Computed values

Cr3Re2C4 (R3m) by DFT-PBEsol -> calculated band gap 0.0 eV
PbBiTe4 (R-3m), temperature: 300 by r²SCAN+rVV10 -> r2SCAN-BTE phonon thermal conductivity at room temperature, maximised over all directions 1.38 W/m·K, isotopically pure average lattice thermal conductivity at room temperature (r2SCAN, BTE) 1.06 W/m·K, τ_4ph⁻¹/τ_tot⁻¹ for heat-carrying modes (r2SCAN-BTE, T = 300 K) 10.5 %, Λ at κ_cum/κL = 0.5 (r2SCAN phonon BTE, 300 K) 13.2 nm